Calculated properties

Task: estimate the TASK result for In substituting for Al near the a-Al2O3/a-InGa3Zn2O8 interface (2.3 Å into the amorphous Al2O3 from interface 2, at a site bonded to 4 O) (remark: one site in one model; one charge is only metastable; the glass itself may hold the carrier; the same calculation in HSE06 missed its lab check).
Answer: defect level (+1/0) above EV of a-InGa3Zn2O8 0.14 eV